Calculated properties

HfZrSe2Te2 (P-3m1, No. 164) by DFT-LDA (remark: doubtful: it includes the strain energy of another functional's geometry) -> E_f -1.07 eV atom⁻¹
zinc-blende SnC by DFT-LDA -> theoretical bandgap energy 0.80 eV